First-principles data

GaAl2Sb2As in I-4m2, No. 119 | GGA-PBEsol | bulk modulus 58 GPa
fcc palladium, under 4 GPa pressure | PET-OMAD-S (machine-learned potential) | bulk modulus 219 GPa [expt.: Pd (fcc, Fm-3m) at ambient pressure: bulk modulus = 189 GPa (293 K, adiabatic)]
Ti3InN4 in Pm-3m | PET-OMAD-S (machine-learned potential) | bulk modulus 250 GPa
KLiS in P4/nmm | GGA-PBEsol | bulk modulus 31 GPa
Ta2HfC3 in I4/mmm, No. 139 | GGA-PBEsol | bulk modulus 312 GPa
Zr4Al2CN in P-3m1, No. 164 | GGA-PBEsol | bulk modulus 139 GPa
ordered Si0.5Ge0.5O2 in I41md, No. 109 | GGA-PBEsol | bulk modulus 259 GPa
TaTiMo2 in Fm-3m, No. 225 | EAM (force field) | bulk modulus 204 GPa
β-PdCu | GGA-PBE | bulk modulus 159 GPa
yttrium dialuminide in Fd-3m, No. 227 | PET-OMAD-S (machine-learned potential) | bulk modulus 74 GPa [expt.: bulk modulus = 80 GPa]
Heusler LiRhGa2 | GGA-PBEsol | bulk modulus 123 GPa
ordered YSc0.5In0.5N2 in P4mm, No. 99 | GGA-PBEsol | bulk modulus 176 GPa
HfV2B6 in R-3m, No. 166 | PET-OMAD-S (machine-learned potential) | bulk modulus 246 GPa
ordered Cd0.5Mg0.5Te in R3m, No. 160 | PET-OMAD-S (machine-learned potential) | bulk modulus 38 GPa
rocksalt titanium carbide in Fm-3m, No. 225 | GGA-PBEsol | bulk modulus 268 GPa [expt.: bulk modulus = 242 GPa (cubic, polycrystal, 293 K)]
In2AlNAs2 in I-4m2, No. 119 | PET-OMAD-S (machine-learned potential) | bulk modulus 77 GPa
AlB2P2As in I-4m2, No. 119 | PET-OMAD-S (machine-learned potential) | bulk modulus 121 GPa
AuCu3-type LaTl3 | GGA-PBEsol | bulk modulus 55 GPa
HfPtSi in F-43m, No. 216 | SevenNet-l3i5 (machine-learned potential) | bulk modulus 148 GPa
AuTa in P4/mmm, No. 123 | GGA-PBEsol | bulk modulus 220 GPa
VMoC in P3m1, No. 156 | PET-OMat-S (machine-learned potential) | bulk modulus 235 GPa
ordered Mg0.5Zn0.5S0.5Se0.5 in P3m1, No. 156, -1% biaxial strain parallel to (0001) | GGA-PBEsol | bulk modulus 63 GPa
ordered Ga0.25Sc0.25In0.5N in R-3m, No. 166 | PET-OMAD-S (machine-learned potential) | bulk modulus 188 GPa
CaPb in P4/mmm | GGA-PBEsol | bulk modulus 38 GPa
sphalerite zinc selenide, under 1 GPa pressure | GGA-PBEsol | bulk modulus 70 GPa [expt.: ZnSe (zincblende, F-43m) at ambient pressure: bulk modulus = 62.4 GPa]
Ti2MoCN2 in P3m1 | GGA-PBEsol | bulk modulus 308 GPa
ordered HgTe0.75S0.25 in P-43m, No. 215 | DFT-LDA | bulk modulus 51 GPa
ReAl2 in P63/mmc | PET-OMat-S (machine-learned potential) | bulk modulus 128 GPa
ordered Ba0.5Sr0.5O in P4/mmm, No. 123 | GGA-PBEsol | bulk modulus 84 GPa
TiCu2In in Fm-3m, No. 225, with the lattice vectors of TiCu2Al | PET-OMAD-S (machine-learned potential) | bulk modulus 201 GPa
HfTi2C3 in I4/mmm, No. 139 | GGA-PBEsol | bulk modulus 256 GPa
Cu3Au-type PtCu3 | GGA-PBEsol | bulk modulus 202 GPa